Formula, Symmetry, measured, Theory, Remark, Enthalpy of formation [eV/atom]
orthorhombic WMoIrCo, #47, -, r2SCAN meta-GGA, -, -0.06
tetragonal Zr4AuGe, #97, -, OFR2, -, -0.55
tetragonal MgPt2Al, #139, -, TPSS, -, -0.90
trigonal ZrReSeTe3, #156, -, HSE06 hybrid DFT, doubtful: it includes the strain energy of another functional's geometry, -0.52
YZrAl4, F-43m, -, SOGGA11, -, -0.52
orthorhombic TiS, #63, "TiS (P63/mmc): formation enthalpy -65 kcal/mol, or -1.41 eV/atom (298 K)", BEEF-vdW, -, -1.42
TiMoPt6, P4/mmm, -, BLYP, doubtful: it includes the strain energy of another functional's geometry, -0.38
monoclinic CaC2N2Se2, #15, -, PBEsol+D3(BJ), -, -0.27